{"formula": "Ge7C", "sg": "No. 8", "case": "on the lattice of Si7C", "xc": "r2SCAN", "mean NN distance [Å]": 2.152, "mean first-shell distance at the Ge site [Å]": 2.269}
{"formula": "HfGaZn", "sg": "Imma", "case": "on the lattice of HfGaAl", "xc": "r2SCAN", "mean NN distance [Å]": 2.755, "average of the 6 shortest interatomic distances from the Zn site [Å]": 2.610}
{"formula": "PoTeSe4", "sg": "No. 10", "case": "+3.6% shear strain between [100] and [010]", "xc": "r2SCAN+D3(BJ)", "mean NN distance [Å]": 2.827, "shortest Po nearest-neighbour distance [Å]": 2.866, "distance from polonium to the furthest atom in its first coordination sphere [Å]": 2.888}
{"formula": "Fr2Ag3Cl5", "sg": "No. 12", "case": "on the lattice of Fr2Na3Cl5", "xc": "HSE06", "mean NN distance [Å]": 2.838, "mean first-shell distance at the Ag site [Å]": 2.861}
{"formula": "TiGe", "sg": "No. 62", "case": "on the lattice of TiSi", "xc": "r2SCAN", "mean NN distance [Å]": 2.501, "average of the 9 shortest interatomic distances from the Ge site [Å]": 2.587}
{"formula": "CsSnGaF6", "sg": "P1", "case": "-3.6% uniaxial strain along [001], other dimensions held", "xc": "PBEsol", "remark": "doubtful", "mean NN distance [Å]": 2.052, "shortest F nearest-neighbour distance [Å]": 1.845}
{"formula": "TaCu3", "sg": "No. 221", "case": "on the lattice of TaCo3", "xc": "r2SCAN", "mean NN distance [Å]": 2.546, "average of the 12 shortest interatomic distances from the Cu site [Å]": 2.546}
{"formula": "Sr2SH2", "sg": "No. 139", "case": "on the lattice of Ba2SH2", "xc": "HSE06", "mean NN distance [Å]": 2.737, "average of the 4 shortest interatomic distances from the Sr site [Å]": 2.563}
{"formula": "Zr6InGa2N3", "sg": "C2/m", "case": "on the lattice of Zr6AlGa2N3", "xc": "r2SCAN", "mean NN distance [Å]": 2.421, "average of the 12 shortest interatomic distances from the In site [Å]": 3.110}
{"formula": "Ba4Sb2O", "sg": "No. 107", "case": "on the lattice of Sr4Sb2O", "xc": "HSE06", "mean NN distance [Å]": 2.849, "mean first-shell distance at the Ba site [Å]": 3.283}
{"formula": "Pb3GeO6", "sg": "No. 148", "case": "on the lattice of Pb3SnO6", "xc": "r2SCAN", "mean NN distance [Å]": 2.112, "average of the 6 shortest interatomic distances from the Ge site [Å]": 1.962}
{"formula": "SrYCd4", "sg": "No. 119", "case": "on the lattice of SrYGa4", "xc": "r2SCAN", "mean NN distance [Å]": 2.732, "average of the 3 shortest interatomic distances from the Cd site [Å]": 2.482}
{"formula": "AgCu2InS4", "sg": "No. 121", "case": "on the lattice of AgCu2GaS4", "xc": "r2SCAN", "mean NN distance [Å]": 2.276, "average of the 4 shortest interatomic distances from the In site [Å]": 2.437}
{"formula": "CaAu5", "sg": "No. 216", "case": "on the lattice of SrAu5", "xc": "r2SCAN", "mean NN distance [Å]": 2.947, "average of the 16 shortest interatomic distances from the Ca site [Å]": 3.310}
{"formula": "chalcopyrite CuInS2", "sg": "No. 122", "case": "+3% biaxial strain in the (001) plane, other dimensions held", "xc": "r2SCAN", "mean NN distance [Å]": 2.407, "shortest In nearest-neighbour distance [Å]": 2.529, "distance from indium to the furthest atom in its first coordination sphere [Å]": 2.529}
{"formula": "InAl2Sn", "sg": "No. 225", "case": "on the lattice of InGa2Sn", "xc": "r2SCAN", "mean NN distance [Å]": 3.092, "average of the 8 shortest interatomic distances from the Al site [Å]": 3.092}
{"formula": "HgBe4S5", "sg": "No. 119", "case": "-3% uniaxial strain along [110], other dimensions held", "xc": "r2SCAN", "mean NN distance [Å]": 2.140, "shortest Be nearest-neighbour distance [Å]": 2.085, "distance from beryllium to the furthest atom in its first coordination sphere [Å]": 2.114}
{"formula": "LaHg3Al", "sg": "No. 107", "case": "on the lattice of LaZn3Al", "xc": "r2SCAN", "mean NN distance [Å]": 2.588, "mean first-shell distance at the Hg site [Å]": 2.626}
{"formula": "Zr5TaIr2", "sg": "No. 115", "case": "on the lattice of Ti5TaIr2", "xc": "r2SCAN", "mean NN distance [Å]": 2.566, "average of the 14 shortest interatomic distances from the Zr site [Å]": 2.917}
{"formula": "ZrCuAl", "sg": "No. 187", "xc": "r2SCAN", "remark": "doubtful: two programs disagree under PBEsol", "mean NN distance [Å]": 2.586, "unit-cell parameter c [Å]": 6.581}
{"formula": "SnSi7", "sg": "P-4m2", "case": "+2.4% biaxial strain in the (001) plane, other dimensions held", "xc": "r2SCAN", "mean NN distance [Å]": 2.434, "shortest Si nearest-neighbour distance [Å]": 2.409, "distance from silicon to the furthest atom in its first coordination sphere [Å]": 2.578}
{"formula": "BaAuIn3", "sg": "No. 107", "case": "+2% biaxial strain in the (110) plane, other dimensions held", "xc": "r2SCAN", "mean NN distance [Å]": 2.993, "shortest Ba nearest-neighbour distance [Å]": 3.659, "distance from barium to the furthest atom in its first coordination sphere [Å]": 4.007}
{"formula": "TaW5", "sg": "Cmmm", "case": "-3.6% uniaxial strain along [001], other dimensions held", "xc": "r2SCAN", "mean NN distance [Å]": 2.685, "shortest Ta nearest-neighbour distance [Å]": 2.702, "distance from tantalum to the furthest atom in its first coordination sphere [Å]": 2.770}
{"formula": "ScNi2Ge2", "sg": "No. 139", "case": "on the lattice of ScNi2Si2", "xc": "PBEsol", "mean NN distance [Å]": 2.383, "average of the 5 shortest interatomic distances from the Ge site [Å]": 2.262}
{"formula": "Y3ScC2Te2", "sg": "No. 156", "case": "on the lattice of Y3ScC2Se2", "xc": "r2SCAN", "mean NN distance [Å]": 2.573, "average of the 6 shortest interatomic distances from the Te site [Å]": 2.949}
{"formula": "Zr2MoAu", "sg": "No. 225", "case": "on the lattice of Ti2MoAu", "xc": "r2SCAN", "mean NN distance [Å]": 2.749, "average of the 8 shortest interatomic distances from the Zr site [Å]": 2.749}
{"formula": "Mo4GeC2Sb", "sg": "P-6m2", "case": "on the lattice of Nb4GeC2Sb", "xc": "r2SCAN", "mean NN distance [Å]": 2.346, "average of the 3 shortest interatomic distances from the Mo site [Å]": 2.191}
{"formula": "orthorhombic SnS", "sg": "No. 62", "case": "+2.4% biaxial strain in the (010) plane, other dimensions held", "xc": "r2SCAN", "mean NN distance [Å]": 2.636, "shortest S nearest-neighbour distance [Å]": 2.636, "distance from sulfur to the furthest atom in its first coordination sphere [Å]": 2.643}
{"formula": "ZrVAl2", "sg": "No. 123", "case": "on the lattice of TiVAl2", "xc": "r2SCAN", "mean NN distance [Å]": 2.679, "average of the 12 shortest interatomic distances from the Zr site [Å]": 2.859}
{"formula": "Sr2CaSnTe2Se2", "sg": "No. 10", "case": "+1.2% shear strain between [001] and [010]", "xc": "r2SCAN", "mean NN distance [Å]": 3.149, "shortest Sn nearest-neighbour distance [Å]": 3.144, "distance from tin to the furthest atom in its first coordination sphere [Å]": 3.172}
{"formula": "Zr3B4", "sg": "Immm", "case": "on the lattice of Ti3B4", "xc": "r2SCAN", "mean NN distance [Å]": 2.008, "mean first-shell distance at the Zr site [Å]": 2.389}
{"formula": "Al6P5As", "sg": "No. 115", "case": "on the lattice of Ga6P5As", "xc": "r2SCAN", "mean NN distance [Å]": 2.371, "average of the 4 shortest interatomic distances from the Al site [Å]": 2.376}